Q: What does RPBE on rescaled r²SCAN geometries give for interstitial I diffusion in IrSi in Pnma (in its equilibrium configuration I kicks out a host Si atom and occupies its site) (remark: not checked against measurements; the lowest interstitial has a host atom off its site, which may take a high barrier to reach; the small cell strains the interstitial, raising its energy; the small cell strains the saddle, raising its energy; a lower path may have been missed; reaching this path from the most stable site may cost more)?
A: The migration energy for three-dimensional diffusion excluding zero-point energy is 2.68 eV and the ZPE-corrected 3D migration barrier (ZPE from r2SCAN) is 2.67 eV.

Q: What does PBEsol on rescaled r²SCAN geometries give for interstitial He diffusion in IrO2 in P4_2/mnm (remark: not checked against measurements)?
A: The migration energy for three-dimensional diffusion excluding zero-point energy is 1.54 eV and the ZPE-corrected 3D migration barrier (ZPE from r2SCAN) is 1.57 eV.

Q: What does r²SCAN+rVV10 on rescaled r²SCAN geometries give for F migration by the interstitial mechanism in W2C in P-31m (remark: not checked against measurements; reaching this path from the most stable site may cost more)?
A: The migration energy for three-dimensional diffusion excluding zero-point energy is 2.46 eV and the ZPE-corrected 3D migration barrier (ZPE from r2SCAN) is 2.49 eV.

Task: estimate the r2SCAN result for interstitial O diffusion in Ti2CN in I4_1/amd (in its equilibrium configuration O kicks out a host N atom and occupies its site) (remark: not checked against measurements; the lowest interstitial has a host atom off its site, which may take a high barrier to reach; in the undisturbed crystal it would dissolve less, bind to vacancies much more strongly and perhaps move faster; reaching this path from the most stable site may cost more).
Answer: migration energy for three-dimensional diffusion excluding zero-point energy 1.79 eV and ZPE-corrected migration barrier for 3D diffusion 1.80 eV

Q: What does RPBE on rescaled r²SCAN geometries give for interstitial P diffusion in TiAlN2 in I4_1/amd (in its equilibrium configuration P kicks out a host N atom and occupies its site) (remark: not checked against measurements; the small cell strains the interstitial, raising its energy; the small cell strains the saddle, raising its energy)?
A: The migration energy for three-dimensional diffusion excluding zero-point energy is 2.09 eV and the ZPE-corrected 3D migration barrier (ZPE from r2SCAN) is 2.08 eV.

Task: estimate the r2SCAN result for interstitial He diffusion in Ta in P4_2/mnm (remark: not checked against measurements).
Answer: migration energy for three-dimensional diffusion excluding zero-point energy 0.51 eV and ZPE-corrected migration barrier for 3D diffusion 0.52 eV

Task: estimate the r²SCAN+rVV10 on rescaled r²SCAN geometries result for interstitial C diffusion in Ru2Al3 in I4/mmm (remark: not checked against measurements).
Answer: migration energy for three-dimensional diffusion excluding zero-point energy 1.98 eV and ZPE-corrected 3D migration barrier (ZPE from r2SCAN) 1.96 eV

Task: estimate the r²SCAN+rVV10 on rescaled r²SCAN geometries result for interstitial N diffusion in Mo2C in Pbcn (in its equilibrium configuration N kicks out a host C atom and occupies its site) (remark: not checked against measurements; the lowest interstitial has a host atom off its site, which may take a high barrier to reach; in the undisturbed crystal it would dissolve less, bind to vacancies more strongly and perhaps move faster; reaching this path from the most stable site may cost more).
Answer: migration energy for three-dimensional diffusion excluding zero-point energy 2.52 eV and ZPE-corrected 3D migration barrier (ZPE from r2SCAN) 2.54 eV

Q: What does r²SCAN+rVV10 on rescaled r²SCAN geometries give for interstitial N diffusion in Ti5Si3 in P6_3/mcm (remark: not checked against measurements)?
A: The migration energy for three-dimensional diffusion excluding zero-point energy is 4.54 eV and the ZPE-corrected 3D migration barrier (ZPE from r2SCAN) is 4.53 eV.

Task: estimate the r²SCAN+rVV10 on rescaled r²SCAN geometries result for interstitial C diffusion in HfN in Fm-3m (in its equilibrium configuration C kicks out a host N atom and occupies its site) (remark: not checked against measurements; reaching this path from the most stable site may cost more).
Answer: migration energy for three-dimensional diffusion excluding zero-point energy 2.46 eV and ZPE-corrected 3D migration barrier (ZPE from r2SCAN) 2.44 eV